Simulation summary

Ba2PbWO6 (R-3); DFT-HSE06; ΔE$_{f}$ -2.33 eV per atom